First-principles data

defect-free O site near the all-amorphous interface of Al2O3 on In3GaZn2O8, 0.6 Å into the amorphous In3GaZn2O8 from interface 2, total charge +1, reaction: O-H → H on another O, sought towards the channel's middle
functional: HSE
remark: one path at one site in one model; not checked against measurements
ETS − EIS: 0.26 eV
ETS − EFS: 0.70 eV
energy of reaction (final minus initial state): -0.43 eV

RhCl(CO)2 adsorbed on B-precovered Rh(111) with 23.8 B atoms per nm², 1.01 nm² cell
functional: r2SCAN+rVV10//rev-vdW-DF2
remark: the same calculation in rev-vdW-DF2 missed its lab check on clean surfaces; the surface itself rearranges; an adsorbed state may be short-lived; it may split as it lands; the layer has a lower arrangement that the search missed; the slab's lower magnetic state isn't used
energy of adsorption (negative = exothermic): -4.34 eV
adsorption energy difference from the bare surface (positive if weaker): -0.21 eV

Mo_Si substitutional defect at the (103) symmetric [010]-tilt grain boundary in C11b MoSi2, one antisite atom per 0.99 nm²
functional: RPBE
remark: not checked against measurements
change in interfacial cohesion per antisite atom from the Rice-Wang thermodynamic model (negative = embrittling), antisite atom relaxed to its most stable site on either fracture surface: -0.76 eV

aqueous conversion of [Cu(C5H7O2)(H2O)4]⁺ (octahedral, doublet, ligand bound by 2 carbonyl O) to [Cu(C5H7O2)(H2O)3]⁺ (square pyramidal, doublet, ligand bound by 2 carbonyl O), balanced by liquid water; ligand, in any protonation state: acetylacetonate
functional: PBE0-D3(BJ)/SMD//B3LYP-D4 with no outer waters
remark: not checked against measurements
standard-state Gibbs free energy change (25 °C): -5.8 kJ/mol

COOH* → CO2* + H* on the N-terminated ε-TaN(10-11) surface
functional: r2SCAN+rVV10//rev-vdW-DF2
remark: the same calculation in rev-vdW-DF2 missed its lab check
forward activation barrier from the adsorbed reactant: 0.33 eV

W(110) with 5.3 Cl per nm² on its terrace, etch step *WCl5 + *Cl → WCl6(g) (the W is an adatom, and takes Cl from the terrace), 1.13 nm² cell
functional: r2SCAN+rVV10
ZPVE correction to the energy barrier measured from the first point of the pathway: -0.02 eV
zero-point energy correction to the reaction energy, products separated: -0.04 eV

single gas-phase pair of neutral S atoms, lowest electronic state found, the interaction energy over the bare nuclei's repulsion
functional: scalar-relativistic r2SCAN
remark: not checked against measurements
screening function at an interatomic distance of 1 Å: 0.0189
screening function at an interatomic distance of 1.1 Å: 0.0127
screening function at an interatomic distance of 1.2 Å: 0.00785
screening function at an interatomic distance of 1.3 Å: 0.00430
screening function at an interatomic distance of 1.4 Å: 0.00178
screening function at an interatomic distance of 1.5 Å: 4.57e-05

dissociation of adsorbed NHCHCHNH into adsorbed NHCHCHN and H on the Al/Ni-terminated NiAl(110) surface
functional: RPBE//rev-vdW-DF2
forward activation barrier from the adsorbed reactant: 0.84 eV
apparent activation energy relative to the gas-phase reactant: 0.04 eV

cleavage of hydrogen from surface-bound SiH2N(CH3)2, with SiHN(CH3)2 and H both staying adsorbed, on CoSi2(111) terminated by silicon
functional: rev-vdW-DF2
remark: not checked against measurements
reaction energy with each species adsorbed separately: 0.05 eV

gaseous SeO2F, name: fluorodioxoselenium
functional: PBE0-D3(BJ)//ωB97X-D3(BJ)
remark: this method's mean absolute error is over its lab check's limit
adiabatic electron affinity: 4.22 eV

NiSi2 (nickel disilicide) [Fm-3m, cubic], freestanding NW (wire axis ∥ [100], D = 1.21 nm), 48 atoms per repeat, as Ni16Si32, 300 K, current along the wire
functional: r²SCAN
remark: not checked against measurements; very sensitive to the Fermi level
ballistic conductance at -0.2 eV relative to the Fermi level: 10.8 G₀
ballistic conductance at -0.1 eV relative to the Fermi level: 8.80 G₀
ballistic conductance at +0.1 eV relative to the Fermi level: 5.55 G₀
ballistic conductance at +0.2 eV relative to the Fermi level: 5.06 G₀

the reaction 33/5 Al3Sc(s) + ScCp3(g) → 99/20 Al4C3(s) + 1/20 Sc2C3(s) + 15/2 ScH2(s)
functional: RPBE//rev-vdW-DF2
remark: this method missed its lab check, putting depositions too far uphill
electronic contribution to the reaction energy: -2.11 eV
free energy of reaction, ΔGr, at 200 °C and a partial pressure of 1 bar for each gas: -1.65 eV
free energy of reaction, ΔGr, at 300 °C and a partial pressure of 1 bar for each gas: -1.20 eV
free energy of reaction, ΔGr, at 400 °C and a partial pressure of 1 bar for each gas: -0.75 eV

aqueous oxidation of the Ge-H bond of GeH(GeH3)2-H (a cluster model of germanium) by H2O2 with HCl, 3 further explicit waters, etchant at 1 mol/L, its parts already together, one-step oxidation
functional: PBE0-D3(BJ)/SMD//B3LYP-D4
remark: this method missed its lab check
Gibbs free energy of the reactant complex relative to the separated reactants at 25 °C: 25.5 kJ/mol
ΔG(separated reactants → TS, 25 °C) for concerted formation of Ge–O and H–O and cleavage of Ge–H and O–O: 104.0 kJ/mol
free energy of the product complex with respect to the isolated reactants at 25 °C: -356.5 kJ/mol

aqueous equilibrium [Hf(H2O)8]⁴⁺ ⇌ [Hf(OH)(H2O)7]³⁺ + H⁺
functional: r2SCAN-D4/SMD//B3LYP-D4 with 12 explicit outer waters
remark: the same calculation in ωB97M-V/SMD missed its lab check; the method's mean absolute error on like measurements is 2.6 log units
−log₁₀ Ka (T = 25 °C): -0.5

F-terminated Si(001)-(2×1), reaction H2(g) + F* → H* + HF(g) (exchange with a surface group; the two bonds swap partners) at a surface Si atom, 2.36 nm² cell
functional: RPBE//r2SCAN+rVV10
remark: not checked against measurements
adsorption energy before reaction (negative if bound): 0.06 eV
energy of the separated products relative to the separated reactants: 0.75 eV
reaction energy from separated reactants to adsorbed products, before desorption: 0.74 eV
ΔE_des of the gaseous product: 0.01 eV

gaseous AsS2⁻, singlet, anion of: arsenic disulfide
functional: ωB97X-D3(BJ)
mode 1 harmonic frequency (3 modes sorted low to high): 201 cm⁻¹
mode 2 harmonic frequency (3 modes sorted low to high): 516 cm⁻¹
mode 3 harmonic frequency (3 modes sorted low to high): 520 cm⁻¹

Ti (titanium) [P63/mmc, hexagonal], vacancy-trapped oxygen, O next to 5 Ti, including the vacancy's formation, O taken from O2 gas
functional: RPBE on rescaled r2SCAN geometries
remark: not checked against measurements; a site further from the vacancy may bind it more
E_sol (no ZPE): -3.07 eV
impurity solution energy after r2SCAN zero-point correction: -3.04 eV

holes self-trapped as a peroxide in the +2 charge state in amorphous indium zinc oxide (In:Zn atomic ratio 1:5), on atoms within a few Å of an O site at the top of the valence band, originally bonded to Zn at 1.90 Å, Zn at 1.98 Å, Zn at 1.98 Å, Zn at 2.18 Å, Zn at 2.29 Å, Fermi level at the conduction band minimum, against the perfect film
functional: HSE
remark: a learned potential made the glass; not checked against measurements, and a related check on crystals missed; one site in one model
charged-state formation energy (q = +2): 2.72 eV

Ti-doped monoclinic HfO2 (P21/c) with 6.25% of cation sites substituted, clamped to the polar phase's (111) plane at -1% biaxial strain, in its own lowest orientation, one quasi-random Hf30Ti2O64 cell
functional: LDA
remark: not checked against measurements; the monoclinic phase is strongly distorted
energy relative to the polar orthorhombic Pca2_1 film: 28.8 meV per formula unit

Si:HfO2, tetragonal P42/nmc, 3.12% cation-site substitution with 3.12% O-site vacancies that are not charge-compensated, stress-free, one quasi-random Hf31SiO62 cell
functional: r²SCAN
remark: not checked against measurements; the tetragonal cell has distorted in this method
min(apc, bpc, cpc): 5.050 Å
length of the middle pseudocubic axis: 5.065 Å
max(apc, bpc, cpc): 5.195 Å

cubic boron arsenide, O interstitial (O_i), in the lowest form on its migration path
functional: r²SCAN
remark: not checked against measurements
defect relaxation volume for q = 0: 12.5 Å³

intermediate in the aqueous cleavage of the Si-O bond of Si(OSiH3)F2-OSiH3 (a cluster model of SiO2) by HF with acetic acid, 3 further explicit waters, etchant at 1 mol/L, its parts already together, associative path; at this point: adduct
functional: B3LYP-D4/C-PCM
Si–O distance to the leaving group: 1.665 Å

a-InGaZnO4 (cooling rate 270 K/ps), 24 In atoms, defect-free, quenched sample 6
functional: r²SCAN
remark: such values missed their lab check, which had only other elements; a learned potential made the glass
all-site mean magnitude of C_Q (e²qQ/h) for ¹¹⁵In: 227 MHz
magnitude of the ¹¹⁵In quadrupole coupling constant C_Q averaged over the 10 atoms with 5 O nearest neighbors: 262 MHz
magnitude of the ¹¹⁵In quadrupole coupling constant C_Q averaged over the 13 atoms with 6 O nearest neighbors: 201 MHz

wurtzite-type Ga0.75Sc0.25N containing O at 12.5% of anion sites and charge-balancing cation vacancies at 4.17% of cation sites, stress-free, one quasi-random Ga34Sc12N42O6 cell, uniform polarization reversal through the layered hexagonal structure
functional: r²SCAN
remark: not checked against measurements
energy barrier to polarisation reversal, ΔEb: 247.5 meV per formula unit
energy difference between the reversed and initial states at fixed dopant positions: 7.2 meV per formula unit

Zn-doped InAs (F-43m, 6.25% of In sites substituted, 1.1×10²¹ cm⁻³), periodic array of neutral dopants, at the undoped r2SCAN+rVV10 lattice, no spin-orbit coupling
functional: TASK on r2SCAN geometries
remark: not checked against measurements
distance of EF below the VB edge: 0.281 eV
conduction band edge energy measured from the Fermi level: 0.962 eV

clean TiN(100), reaction SiMe3(OMe) → C4H11OSi* + H* (by C-H scission, with the H going to the surface's N; SiMe3(OMe) = methoxytrimethylsilane), 1.16 nm² cell
functional: optB88-vdW//r2SCAN+rVV10
remark: not checked against measurements
final-state energy with products adsorbed, relative to reactants at infinite separation: -0.15 eV

the reactant complex of the gas-phase abstraction ZrCl4 + SiH3 → ZrCl3 + SiH3Cl, doublet
functional: ωB97X-D3(BJ)
entropy relative to the separated reactants at 298 K and 1 bar: -133.3 J/(mol K)
zirconium–silicon interatomic distance for the additional bond joining the reactants: 3.01 Å
Mayer bond order of the extra zirconium–silicon bond connecting the two reactant fragments: 0.34
Hirshfeld charge of the first reactant fragment: -0.09 e
integrated spin density on the atoms of reactant 1: 0.37

amorphous In-Zn oxide (In:Zn = 2:1), 24 Zn atoms, defect-free, quenched sample 1
functional: r2SCAN with semicore states
remark: such values missed their lab check; a learned potential made the glass
⁶⁷Zn C_Q magnitude averaged over all sites: 20.8 MHz
⟨abs(C_Q)⟩ of ⁶⁷Zn over the 18 sites with 4 Zn–O bonds each: 22.2 MHz
⟨abs(C_Q)⟩ of ⁶⁷Zn over the 6 sites with 5 Zn–O bonds each: 16.7 MHz

dissociation of adsorbed Co(CH3C(O)CHC(CH2)O) into adsorbed Co and adsorbed CH3C(O)CHC(CH2)O on Al/Co-terminated CoAl(110)
functional: rev-vdW-DF2
remark: the saddle has no imaginary mode on a rigid slab; the program warned about an electronic state
Co-O bond length in the transition state (breaking bond): 2.30 Å
net atomic Bader charges summed over the adsorbate in the transition state: -2.12 e
change in forward activation energy on including zero-point energy: -0.04 eV

bare Cu(111) vs. a-HfO2 (6.7 OH/nm²), initial uptake of HfCl4 after the inhibitor trimethoxy(propyl)silane (100 Pa; a layer with a one-molecule gap in each cell wherever it stays), precursor at 10 Pa
functional: transition-state theory on r2SCAN+rVV10 (no better than guessing on published processes)
remark: this method missed its lab check on sticking probabilities; first steps on ideal surfaces, not a film's selectivity; one patch of a glass that a learned potential made; the limits are for a further step that takes 1 s or no time; this approach missed its lab check on selectivity
lower limit of the common logarithm of the Cu(111)-to-HfO2 uptake-rate ratio at 150 °C: -3.0
upper limit of the common logarithm of the uptake rate on Cu(111) divided by that on HfO2, 150 °C: 0.0

gas-phase dissociative ionization e⁻ + Mo(NtBu)(OH)2 → Mo(OH)2 + NtBu⁺ (rearranged) + 2 e⁻
functional: PBE0-D3(BJ)//ωB97X-D3(BJ)
remark: not checked against measurements; a ground state's spin is unsure
0 K thermochemical threshold energy: 10.45 eV

amorphous HfO2 surface at a coverage of 6.7 OH per nm², C atom (bonded to 2 H, C and Ga; one of 3 alike) of intact adsorbed GaEt3, coverage 0.84 per nm²
functional: r2SCAN+rVV10
remark: one small patch, and a learned potential made the glass
minimum bond distance r_min(C–H): 1.09 Å
distance from C to its farthest bonded H neighbor: 1.10 Å
C-C bond distance: 1.53 Å
C–Ga bond length: 2.00 Å
z coordinate relative to the highest non-hydrogen atom of the slab without adsorbate: -0.4 Å